Relaxed structures from a DFT study of an O vacancy near the interface of Al2O3/SiO2 on Si(001)

They can include metastable forms and reference structures, such as a clean host or a free molecule. Learned potentials proposed many of the starting structures, and made any amorphous part.

A periodic cell (Al42H4O118Si118), relaxed in r2SCAN:
282
Lattice="10.8885 0 0 0 10.8885 0 -0.3053 0.1939 35.7492" pbc="T T T"
Si 1.026 6.53 0.248
Si 9.166 9.279 0.287
Si 6.581 1.12 0.374
Si 3.593 3.533 0.51
Si 9.833 4.223 0.508
Si 4.309 9.897 0.536
Si 1.996 1.771 0.615
Si 8.139 5.479 1.539
Si 5.465 8.079 1.46
Si 2.665 5.406 1.577
Si 10.833 8.168 1.577
Si 5.424 2.687 1.707
Si 8.126 10.838 1.689
Si 0.147 2.69 1.758
Si 2.86 0.1 1.994
Si 4.087 6.776 2.891
Si 9.561 1.32 2.99
Si 6.816 4.112 2.954
Si 9.498 6.811 2.995
Si 6.772 9.445 3.002
Si 1.338 9.51 3.001
Si 1.402 4.114 3.124
Si 4.217 1.422 3.29
Si 8.194 2.725 4.321
Si 5.445 5.454 4.332
Si 2.739 8.134 4.319
Si -0.028 5.454 4.399
Si 8.166 8.159 4.386
Si 0.002 10.87 4.392
Si 2.772 2.789 4.508
Si 5.518 10.816 4.479
Si 1.38 6.802 5.729
Si 6.801 6.799 5.734
Si 1.371 1.362 5.758
Si 6.888 1.351 5.75
Si 4.138 4.139 5.81
Si 9.523 4.066 5.753
Si 4.081 9.485 5.761
Si 9.534 9.521 5.759
Si 0.019 2.721 7.13
Si 5.504 2.716 7.097
Si 8.167 5.446 7.103
Si 2.737 5.474 7.139
Si 5.456 8.146 7.131
Si 0.029 8.164 7.096
Si 2.733 10.882 7.106
Si 8.214 10.895 7.143
Si 4.121 1.362 8.449
Si 9.571 1.352 8.507
Si 1.387 4.095 8.503
Si 6.819 4.093 8.475
Si 4.085 6.819 8.515
Si 9.556 6.805 8.465
Si 1.386 9.515 8.47
Si 6.834 9.524 8.489
Si 2.795 2.737 9.835
Si 8.204 2.756 9.809
Si 5.437 5.434 9.848
Si 0.045 10.851 9.845
Si 5.437 10.87 9.833
Si 0.029 5.479 9.867
Si 2.729 8.182 9.874
Si 8.22 8.167 9.855
Si 1.452 1.319 11.139
Si 6.81 1.395 11.106
Si 9.547 4.106 11.196
Si 6.812 6.799 11.175
Si 4.092 4.12 11.277
Si 1.384 6.846 11.281
Si 4.088 9.514 11.252
Si 9.619 9.486 11.258
Si 0.117 2.717 12.416
Si 8.203 10.952 12.409
Si 5.509 2.725 12.543
Si 8.143 5.458 12.558
Si 5.463 8.123 12.578
Si 2.728 10.881 12.617
Si 2.719 5.5 12.683
Si 0.074 8.155 12.767
Si 9.601 1.413 13.709
Si 6.86 9.607 13.743
Si 4.116 1.398 13.879
Si 1.283 4.061 13.937
Si 6.856 4.05 13.964
Si 9.484 6.708 14.029
Si 4.156 6.811 14.104
Si 1.458 9.601 14.187
Si 8.656 3.037 15.095
Si 8.372 8.497 15.104
Si 5.41 10.801 15.115
Si 2.915 2.934 15.182
Si 10.329 4.834 15.223
Si 10.562 10.811 15.238
Si 5.25 5.084 15.343
O 9.597 9.513 15.41
Si 3.203 8.527 15.455
O 4.022 4.05 15.619
O 4.392 9.62 15.614
H 6.064 0.517 16.305
O 8.287 2.208 16.485
O 2.326 2.348 16.59
H 10.724 5.139 16.627
O 7.688 8.349 16.593
O 10.445 0.657 16.706
O 5.817 5.35 16.845
O 2.953 8.158 17.054
Si 9.196 1.332 17.521
O 7.895 6.252 18.067
Si 8.084 7.837 18.051
Si 2.578 2.378 18.177
O 3.864 10.406 18.247
Si 6.519 5.418 18.287
O 8.335 0.276 18.373
O 9.824 2.438 18.526
Si 3.279 8.907 18.453
O 4.152 2.013 18.552
O 9.581 8.086 18.619
O 1.629 1.289 18.897
O 2.304 3.837 18.852
O 6.958 4.02 18.973
O 7.086 8.654 19.162
O 1.856 9.051 19.243
Si 4.343 0.607 19.327
O 5.68 6.154 19.413
O 4.217 8.277 19.563
Al 7.613 10.364 19.715
O 5.851 0.25 19.911
Si 9.951 2.724 20.086
Al 5.75 7.723 20.077
Si 9.69 8.029 20.25
O 0.1 3.926 20.296
Si 1.717 4.047 20.355
Al 1.544 1.032 20.596
Si 7.076 3.813 20.575
O 9.186 9.552 20.638
O 3.497 0.706 20.761
O 10.552 1.341 20.841
O 8.538 3.089 20.768
Si 1.568 8.788 20.783
O 8.928 6.803 20.881
O 0.273 7.885 20.863
O 5.901 2.832 21.044
O 2.158 5.437 20.955
O 7.812 0.469 21.325
O 2.154 2.684 21.253
Al 6.258 1.202 21.434
O 1.381 10.281 21.506
O 7.168 5.058 21.639
Al 9.505 10.977 21.67
O 6.075 7.964 21.768
O 2.535 8.167 21.945
Al 3.562 1.944 22.244
Al 8.816 5.643 22.161
Al 2.86 6.4 22.181
O 4.484 5.843 22.508
O 5.161 1.176 22.804
O 9.878 4.542 22.901
Al 6.271 5.986 23.044
Al 2.362 9.94 23.069
Al 5.587 8.647 23.258
O 10.033 10.874 23.275
O 2.603 0.841 23.388
O 4.064 9.561 23.525
O 3.373 3.182 23.559
O 8.082 6.465 23.556
O 2.344 5.848 23.794
Al 4.026 4.788 23.941
O 5.896 4.57 24.071
O 6.419 10.014 24.102
Al 4.946 11.017 24.18
O 0.522 2.493 24.257
O 5.813 7.293 24.31
Al 10.132 3.767 24.391
Al 10.212 1.179 24.493
Al 2.223 2.211 24.538
O -0.13 7.554 24.476
O 1.688 9.442 24.634
Al 9.025 7.23 24.805
O 8.979 2.377 24.904
Al 1.056 6.308 24.86
O 8.857 8.972 25.046
Al -0.12 9.295 25.241
O -0.039 4.992 25.441
Al 7.347 9.65 25.562
O -0.08 0.19 25.749
O 4.118 4.745 25.722
Al 3.154 9.415 25.704
Al 5.958 4.284 25.805
O 4.181 10.971 25.765
O 3.778 7.795 25.945
O 5.804 2.349 25.994
Al 5.421 7.225 26.037
O 2.691 2.212 26.244
Al 7.66 2.161 26.223
O 7.72 0.266 26.331
O 7.644 3.963 26.37
O 1.509 6.588 26.55
O 8.876 6.778 26.536
O 6.265 8.694 26.65
O 6.309 5.876 26.744
Al 4.352 1.748 26.848
O -0.126 9.1 27.058
Al 0.299 5.379 27.227
Al 3.353 4.726 27.273
Al 8.007 5.411 27.337
O 2.514 9.24 27.36
Al 0.208 11.026 27.488
O 1.671 4.259 27.599
Al 2.647 7.473 27.576
O -0.026 2.106 27.715
O 9.671 4.548 27.841
Al 9.63 7.96 27.751
Al 1.694 2.453 27.919
O 8.133 1.946 27.972
O 4.202 3.348 28.026
O 3.924 6.231 27.993
O 1.802 0.616 28.1
Al 8.151 11 28.079
O 8.216 8.935 28.263
O 4.402 0.74 28.427
Al 9.498 2.892 28.448
O 10.596 6.649 28.513
Al 6.437 8.779 28.458
Al 3.071 10.391 28.517
O 9.807 10.899 28.732
O 4.678 9.063 28.91
O 6.71 10.752 29.033
O 8.107 5.776 29.378
O 6.058 7.145 29.447
O 2.346 7.269 29.446
Si 5.509 0.739 29.733
O 2.299 2.769 29.741
Al 9.931 5.33 29.695
Al 4.164 6.752 29.72
Al 4.078 3.31 29.806
O 9.411 3.574 30.072
O 5.404 2.247 30.245
O 2.866 9.907 30.218
O 0.845 4.882 30.289
Si 9.991 10.8 30.378
O 4.167 5.053 30.493
Si 7.135 6.507 30.502
Si 4.354 9.275 30.541
O 0.606 0.235 30.703
O 9.751 9.25 30.704
Al 1.262 6.734 30.775
O 8.973 0.954 30.983
Si 1.426 3.489 31.004
O 10.275 6.664 31.02
O 5.173 10.599 30.969
O 4.379 7.854 31.208
O 7.873 7.732 31.256
Al 9.464 2.549 31.513
Al 1.723 10.146 31.513
Si 9.425 7.951 31.571
O 0.295 2.736 31.809
O 6.641 5.679 31.816
O 1.201 8.463 31.946
O 2.751 3.671 32
Si 3.446 5.146 32.059
O 2.292 6.206 32.067
O 8.272 2.958 32.646
O 2.627 10.944 32.726
O 9.819 8.088 33.135
O 4.522 5.428 33.209
Si 6.12 5.702 33.423
Si 0.508 8.385 33.457
O 0.63 9.904 33.989
Si 7.719 3.139 34.104
O 6.679 4.382 34.152
Si 2.012 10.773 34.183
O 1.122 7.348 34.521
O 6.931 1.868 34.736
H 3.625 3.921 34.831
O 1.577 1.278 34.865
H 9.384 10.223 34.883
O 2.983 9.796 35.046
O 8.97 3.486 35.061
O 7.8 8.359 35.414
O 10.533 5.547 35.616
O 5.137 0.222 35.675
Si 6.717 7.143 35.672

A periodic cell (Al42H4O118Si118, charge +1, net moment 1 μB), relaxed in r2SCAN:
282
Lattice="10.8885 0 0 0 10.8885 0 -0.3053 0.1939 35.7492" pbc="T T T"
O 8.152 8.242 0.043
Si 1.065 6.614 0.299
Si 6.578 1.271 0.429
Si 9.264 9.44 0.441
Si 3.6 3.616 0.549
Si 1.992 1.833 0.624
Si 9.866 4.303 0.584
Si 4.304 10.049 0.569
Si 7.176 7.221 0.809
Si 2.684 5.486 1.639
Si 0.036 8.277 1.66
Si 5.368 8.302 1.744
Si 8.152 0.121 1.756
Si 0.176 2.771 1.82
Si 5.414 2.788 1.791
Si 8.25 5.464 1.847
Si 2.871 0.215 2.052
Si 4.055 6.838 3.038
Si 9.587 1.438 3.087
Si 6.79 4.152 3.126
Si 9.603 6.953 3.147
Si 1.389 9.612 3.099
Si 6.835 9.632 3.148
Si 1.426 4.201 3.191
Si 4.223 1.519 3.369
Si 8.214 2.798 4.45
Si 2.743 8.225 4.442
Si 0.024 0.075 4.47
Si 0.026 5.532 4.512
Si 5.448 5.543 4.46
Si 8.201 8.272 4.494
Si 5.523 0.058 4.599
Si 2.782 2.879 4.587
Si 1.387 1.45 5.836
Si 9.544 4.159 5.848
Si 1.403 6.89 5.846
Si 6.825 6.896 5.821
Si 6.91 1.441 5.873
Si 4.139 4.216 5.909
Si 4.105 9.571 5.855
Si 9.567 9.623 5.856
Si 2.745 0.077 7.182
Si 8.232 0.083 7.239
Si 0.036 2.801 7.209
Si 5.513 2.802 7.191
Si 8.183 5.535 7.184
Si 2.753 5.552 7.237
Si 0.04 8.248 7.189
Si 5.478 8.231 7.217
Si 4.134 1.435 8.523
Si 9.568 6.885 8.544
Si 1.405 9.594 8.544
Si 9.591 1.431 8.584
Si 1.398 4.17 8.581
Si 6.834 4.179 8.551
Si 4.11 6.895 8.592
Si 6.852 9.598 8.573
Si 2.807 2.808 9.899
Si 8.215 2.829 9.869
Si 0.035 5.549 9.932
Si 5.45 5.506 9.923
Si 8.23 8.236 9.929
Si 2.745 8.252 9.933
Si 0.058 10.923 9.912
Si 5.448 10.94 9.899
Si 1.467 1.391 11.193
Si 6.823 1.466 11.159
Si 6.829 6.865 11.24
Si 4.103 4.18 11.336
Si 9.553 4.172 11.253
Si 1.398 6.909 11.326
Si 4.101 9.577 11.304
Si 9.629 9.552 11.316
Si 8.208 0.128 12.456
Si 0.121 2.782 12.46
Si 5.524 2.785 12.597
Si 8.149 5.511 12.614
Si 5.47 8.181 12.625
Si 2.718 5.551 12.723
Si 2.74 10.945 12.651
Si 0.084 8.209 12.8
Si 9.61 1.474 13.745
Si 6.867 9.666 13.782
Si 4.136 1.442 13.915
Si 1.284 4.117 13.98
Si 6.863 4.109 14.024
Si 9.511 6.751 14.061
Si 4.157 6.854 14.124
Si 1.459 9.661 14.191
Si 8.662 3.083 15.142
Si 8.389 8.533 15.104
Si 2.913 2.964 15.197
Si 5.409 10.835 15.166
Si 10.337 4.883 15.279
Si 10.57 10.853 15.254
Si 5.229 5.13 15.383
Si 3.183 8.568 15.431
O 9.606 9.554 15.413
O 4.005 4.088 15.638
O 4.384 9.644 15.617
H 6.043 0.537 16.371
O 8.28 2.217 16.501
O 2.317 2.331 16.575
O 7.695 8.34 16.572
O 10.455 0.684 16.72
H 10.739 5.201 16.677
O 5.76 5.403 16.889
O 2.865 8.181 17
Si 9.194 1.337 17.535
O 7.9 6.226 18.028
Si 8.089 7.813 18.025
Si 2.563 2.348 18.165
O 3.855 10.377 18.226
Si 6.521 5.416 18.305
O 8.338 0.269 18.371
Si 3.228 8.893 18.406
O 4.137 1.985 18.537
O 9.828 2.444 18.527
O 9.587 8.058 18.592
O 2.283 3.809 18.825
O 1.614 1.255 18.873
O 6.942 3.991 18.945
O 7.083 8.644 19.104
O 1.822 9.059 19.216
Si 4.337 0.577 19.306
O 5.737 6.142 19.471
O 4.166 8.176 19.452
Al 7.609 10.332 19.7
O 5.845 0.219 19.882
Al 5.722 7.757 20.016
Si 9.948 2.706 20.091
Si 9.691 7.991 20.223
O 0.096 3.91 20.302
Si 1.715 4.02 20.335
Si 7.056 3.766 20.546
Al 1.53 0.997 20.573
O 9.185 9.512 20.614
O 3.483 0.658 20.735
O 8.521 3.056 20.749
O 10.544 1.315 20.834
O 8.923 6.76 20.838
O 0.275 7.838 20.839
Si 1.554 8.764 20.753
O 2.18 5.41 20.915
O 5.885 2.783 21.017
O 2.154 2.649 21.218
O 7.813 0.435 21.305
Al 6.253 1.154 21.415
O 1.355 10.248 21.485
O 7.158 5.008 21.613
O 6.031 8.168 21.653
Al 9.502 10.934 21.651
O 2.554 8.154 21.897
Al 8.817 5.581 22.097
Al 2.895 6.384 22.122
Al 3.555 1.898 22.207
O 4.516 5.819 22.469
O 5.145 1.127 22.774
O 9.87 4.473 22.837
Al 6.291 5.88 23.042
Al 2.353 9.9 23.035
Al 5.576 8.639 23.207
O 2.596 0.794 23.35
O 10.028 10.803 23.256
O 3.352 3.133 23.519
O 8.082 6.389 23.501
O 4.038 9.512 23.573
O 2.359 5.81 23.723
Al 4.005 4.739 23.883
O 5.876 4.48 24.034
O 6.413 9.994 24.062
O 0.504 2.423 24.214
O 5.84 7.258 24.222
Al 4.946 10.994 24.172
Al 10.119 3.697 24.323
O -0.127 7.499 24.401
Al 10.196 1.113 24.471
Al 2.205 2.154 24.493
O 1.666 9.394 24.588
Al 9.033 7.174 24.724
Al 1.053 6.247 24.776
O 8.962 2.318 24.861
O 8.852 8.908 24.983
Al -0.129 9.244 25.179
O -0.037 4.926 25.353
Al 7.347 9.591 25.496
Al 3.164 9.346 25.618
O 4.09 4.663 25.662
O -0.109 11.017 25.733
Al 5.919 4.195 25.767
O 4.174 10.914 25.751
O 5.78 2.248 25.924
Al 5.429 7.171 25.944
O 3.779 7.716 25.874
O 2.657 2.119 26.204
Al 7.638 2.079 26.172
O 7.725 0.193 26.284
O 7.601 3.873 26.337
O 8.882 6.698 26.438
O 1.519 6.494 26.467
O 6.298 5.816 26.648
O 6.248 8.644 26.571
Al 4.329 1.655 26.795
O -0.145 9.016 27.001
Al 0.301 5.291 27.132
Al 3.321 4.639 27.205
Al 8.003 5.346 27.226
O 2.508 9.159 27.28
O 1.648 4.156 27.531
Al 2.646 7.396 27.479
Al 0.168 10.907 27.472
O -0.074 1.996 27.731
O 9.688 4.452 27.744
Al 9.606 7.868 27.668
Al 1.648 2.342 27.848
O 8.095 1.866 27.935
O 4.211 3.268 27.939
O 3.896 6.142 27.923
Al 8.126 10.927 28.031
O 1.761 0.508 28.071
O 8.188 8.821 28.209
O 4.36 0.663 28.396
Al 9.45 2.829 28.404
O 10.611 6.569 28.413
Al 6.404 8.717 28.371
Al 3.044 10.292 28.467
O 9.759 10.756 28.716
O 4.634 8.991 28.847
O 6.673 10.655 28.964
O 8.138 5.765 29.137
O 6.038 7.09 29.321
O 2.324 7.205 29.38
Al 9.933 5.273 29.569
Al 4.121 6.656 29.635
Si 5.478 0.642 29.685
O 2.272 2.663 29.654
Al 4.053 3.195 29.697
O 9.306 3.573 30.014
O 5.37 2.15 30.205
O 0.806 4.791 30.205
O 2.845 9.836 30.199
Si 7.13 6.359 30.273
O 4.019 4.934 30.365
Si 9.876 10.712 30.371
Si 4.332 9.174 30.481
Al 1.243 6.648 30.689
O 0.502 10.967 30.697
O 9.482 9.221 30.821
O 8.877 0.941 30.881
Si 1.36 3.372 30.887
O 10.283 6.637 30.916
O 5.165 10.489 30.922
O 4.373 7.739 31.128
O 6.537 5.267 31.32
O 7.845 7.385 31.306
Al 9.383 2.514 31.43
Al 1.702 10.096 31.49
Si 9.368 7.824 31.577
O 0.22 2.608 31.661
O 2.618 3.553 31.945
Si 3.336 4.999 31.929
O 2.254 6.131 32.011
O 1.182 8.433 31.959
O 8.344 2.908 32.714
O 2.53 10.934 32.738
Si 6.083 5.538 32.894
O 4.521 5.107 32.997
O 9.819 7.949 33.139
Si 0.492 8.336 33.454
O 6.848 4.632 33.985
Si 7.747 3.277 34.111
O 0.597 9.838 34.063
Si 1.947 10.765 34.205
O 1.155 7.342 34.547
O 6.85 2.11 34.801
O 1.513 1.267 34.916
H 3.687 4.056 34.892
H 9.356 10.251 34.916
O 8.942 3.622 35.14
O 3.002 9.875 35.088
O 5.172 0.329 35.729
O 10.517 5.667 35.727

A periodic cell (Al42H4O118Si118, charge +2), relaxed in r2SCAN:
282
Lattice="10.8885 0 0 0 10.8885 0 -0.3053 0.1939 35.7492" pbc="T T T"
O 10.843 5.496 0.002
O 8.149 8.236 0.062
Si 1.088 6.634 0.323
Si 6.589 1.268 0.469
Si 9.264 9.438 0.454
Si 4.295 10.073 0.518
Si 1.972 1.836 0.615
Si 3.593 3.615 0.558
Si 9.897 4.33 0.618
Si 7.187 7.249 0.893
Si 2.696 5.492 1.656
Si 0.043 8.287 1.673
Si 5.344 8.322 1.735
Si 8.161 0.115 1.779
Si 0.179 2.772 1.842
Si 5.413 2.792 1.801
Si 8.251 5.46 1.869
Si 2.867 0.214 2.027
Si 9.589 1.44 3.107
Si 6.792 4.148 3.145
Si 4.062 6.847 3.051
Si 1.396 9.618 3.107
Si 1.434 4.205 3.204
Si 9.614 6.956 3.163
Si 6.827 9.63 3.157
Si 4.217 1.509 3.364
Si 0.033 0.078 4.481
Si 8.216 2.797 4.468
Si 0.033 5.532 4.527
Si 5.454 5.549 4.471
Si 2.745 8.229 4.454
Si 8.202 8.271 4.502
Si 5.52 0.059 4.608
Si 2.788 2.874 4.592
Si 1.392 1.453 5.848
Si 6.83 6.897 5.833
Si 6.91 1.439 5.885
Si 4.143 4.216 5.913
Si 9.548 4.16 5.861
Si 1.407 6.893 5.859
Si 4.107 9.571 5.867
Si 9.57 9.624 5.863
Si 2.749 0.079 7.193
Si 8.235 0.082 7.248
Si 0.04 2.802 7.221
Si 5.516 2.804 7.2
Si 8.188 5.538 7.196
Si 2.757 5.55 7.246
Si 0.041 8.249 7.198
Si 5.482 8.231 7.228
Si 4.137 1.437 8.533
Si 9.595 1.431 8.592
Si 1.403 4.169 8.592
Si 6.839 4.18 8.559
Si 4.113 6.896 8.601
Si 9.573 6.886 8.555
Si 1.407 9.596 8.552
Si 6.858 9.596 8.583
Si 2.81 2.805 9.911
Si 8.221 2.831 9.876
Si 5.454 5.507 9.929
Si 0.041 5.55 9.941
Si 8.237 8.237 9.94
Si 2.745 8.252 9.941
Si 0.062 10.923 9.923
Si 5.451 10.939 9.905
Si 1.472 1.385 11.207
Si 6.829 1.463 11.158
Si 6.834 6.867 11.246
Si 4.106 4.183 11.342
Si 9.56 4.173 11.259
Si 1.398 6.913 11.337
Si 4.102 9.578 11.312
Si 9.638 9.551 11.329
Si 8.216 0.13 12.459
Si 0.128 2.783 12.467
Si 5.527 2.78 12.59
Si 8.157 5.513 12.617
Si 5.475 8.186 12.628
Si 2.721 5.556 12.729
Si 2.741 10.935 12.671
Si 0.089 8.209 12.822
Si 9.62 1.471 13.75
Si 6.871 9.673 13.782
Si 4.14 1.446 13.915
Si 1.286 4.123 13.985
Si 6.871 4.099 14.007
Si 9.505 6.754 14.077
Si 4.165 6.859 14.125
Si 1.471 9.646 14.226
Si 8.667 3.083 15.14
Si 8.38 8.542 15.118
Si 2.921 2.973 15.194
Si 5.419 10.848 15.168
Si 10.338 4.884 15.286
Si 10.575 10.848 15.265
Si 5.242 5.127 15.354
O 9.601 9.557 15.432
Si 3.213 8.559 15.471
O 4.016 4.095 15.637
O 4.396 9.657 15.623
H 6.059 0.551 16.368
O 8.281 2.222 16.501
O 2.329 2.341 16.574
O 7.669 8.366 16.586
O 10.461 0.69 16.726
H 10.738 5.196 16.686
O 5.805 5.41 16.844
O 2.965 8.158 17.055
Si 9.199 1.347 17.533
Si 8.082 7.84 18.033
O 7.902 6.254 18.051
Si 2.575 2.365 18.162
O 3.904 10.394 18.234
Si 6.522 5.429 18.276
O 8.344 0.284 18.377
Si 3.287 8.912 18.45
O 4.151 2.009 18.539
O 9.832 2.455 18.525
O 9.586 8.099 18.576
O 2.287 3.826 18.823
O 1.628 1.271 18.871
O 6.944 4.01 18.927
O 7.086 8.655 19.146
O 1.856 9.096 19.216
Si 4.361 0.605 19.311
O 5.687 6.152 19.41
O 4.195 8.262 19.576
Al 7.624 10.355 19.708
O 5.867 0.249 19.901
Al 5.749 7.727 20.049
Si 9.944 2.723 20.087
Si 9.703 8.017 20.203
O 0.092 3.925 20.298
Si 1.709 4.043 20.325
Si 7.056 3.798 20.527
Al 1.538 1.028 20.567
O 9.196 9.533 20.616
O 3.499 0.688 20.737
O 8.513 3.07 20.743
Si 1.557 8.809 20.748
O 10.548 1.339 20.841
O 8.945 6.779 20.811
O 0.287 7.873 20.816
O 2.155 5.441 20.901
O 5.883 2.821 21.013
O 2.157 2.675 21.221
O 7.83 0.448 21.331
Al 6.285 1.201 21.415
O 1.362 10.29 21.49
O 7.158 5.053 21.574
O 6.095 7.958 21.738
Al 9.525 10.946 21.656
O 2.526 8.195 21.919
Al 8.815 5.612 22.076
Al 2.867 6.423 22.098
Al 3.58 1.93 22.187
O 4.485 5.875 22.436
O 5.171 1.164 22.769
O 9.867 4.501 22.818
Al 6.271 6.003 22.951
Al 2.359 9.903 23.036
Al 5.603 8.655 23.215
O 10.067 10.791 23.261
O 2.659 0.8 23.37
O 3.365 3.163 23.507
O 8.09 6.453 23.462
O 4.057 9.513 23.546
O 2.355 5.844 23.707
Al 4.005 4.789 23.848
O 5.863 4.587 23.98
O 6.413 10.032 24.061
Al 4.913 11.012 24.136
O 0.524 2.422 24.207
Al 10.134 3.706 24.284
O 5.862 7.304 24.257
O -0.121 7.534 24.411
Al 10.227 1.107 24.467
Al 2.23 2.175 24.476
O 1.687 9.421 24.617
Al 9.028 7.219 24.697
O 8.984 2.315 24.812
Al 1.052 6.266 24.756
O 8.854 8.952 25.01
Al -0.124 9.255 25.202
O -0.006 4.921 25.32
Al 7.357 9.664 25.494
O 4.08 4.676 25.639
Al 3.177 9.362 25.649
Al 5.912 4.271 25.698
O 4.204 10.923 25.753
O -0.138 11.018 25.767
O 5.776 2.319 25.903
O 3.832 7.75 25.934
Al 5.487 7.228 25.962
Al 7.629 2.187 26.06
O 7.636 3.968 26.148
O 2.645 2.1 26.201
O 7.7 0.288 26.288
O 1.552 6.478 26.448
O 8.923 6.693 26.398
O 6.342 8.684 26.619
O 6.292 5.843 26.68
Al 4.336 1.671 26.772
O -0.175 9.002 27.043
Al 0.317 5.276 27.09
Al 3.301 4.622 27.174
Al 8.022 5.358 27.159
O 2.511 9.149 27.309
O 1.628 4.117 27.525
Al 2.66 7.383 27.483
Al 0.086 10.86 27.512
O 9.7 4.443 27.691
Al 9.611 7.799 27.7
O -0.132 1.943 27.802
Al 1.606 2.305 27.824
O 7.999 2.093 27.894
O 4.201 3.252 27.919
Al 8.006 0.357 28.021
O 3.853 6.098 27.951
O 1.705 0.486 28.071
O 4.34 0.65 28.406
Al 9.446 2.882 28.407
O -0.221 6.518 28.391
Al 6.464 8.63 28.42
O 8.181 8.391 28.506
Al 3.003 10.306 28.478
O 9.544 10.68 28.658
O 4.699 8.94 28.886
O 6.686 10.682 28.971
O 8.164 5.677 29.092
O 5.983 6.949 29.37
O 2.327 7.21 29.419
Al 9.979 5.279 29.555
Al 4.106 6.637 29.646
Si 5.451 0.62 29.698
O 2.257 2.637 29.655
Al 4.023 3.161 29.655
O 9.335 3.589 30.027
O 5.336 2.135 30.226
Si 7.162 6.26 30.202
O 2.849 9.826 30.2
O 0.805 4.779 30.271
Si 9.7 10.617 30.325
O 3.984 4.892 30.377
Si 4.334 9.147 30.495
O 0.368 10.751 30.535
Al 1.245 6.713 30.745
O 8.813 0.956 30.802
Si 1.34 3.329 30.887
O 10.274 6.687 30.867
O 5.162 10.471 30.938
O 9.203 9.229 30.969
O 6.586 5 31.146
O 4.363 7.72 31.163
Al 9.394 2.477 31.397
O 7.812 7.121 31.421
Al 1.627 10.074 31.432
O 0.227 2.484 31.619
Si 9.293 7.77 31.612
Si 3.271 4.966 31.903
O 2.569 3.527 31.984
O 1.152 8.403 31.951
O 2.258 6.138 32.062
Si 6.082 4.894 32.622
O 8.345 2.864 32.697
O 2.392 10.99 32.663
O 4.555 5.044 32.924
O 9.811 7.874 33.155
Si 0.474 8.313 33.465
O 6.913 4.6 33.905
O 0.567 9.823 34.046
Si 7.856 3.216 34.144
Si 1.895 10.792 34.163
O 1.171 7.346 34.556
O 6.901 2.129 34.844
O 1.458 1.281 34.899
H 3.677 4.061 34.899
H 9.338 10.243 34.919
O 3.017 9.939 34.999
O 9.03 3.678 35.104
O 5.186 0.349 35.707
